Within DFT (PBEsol), TaSiCSn [Pmm2] (at a pressure of 10 GPa) is found to have a volume of 15 Å³ per atom.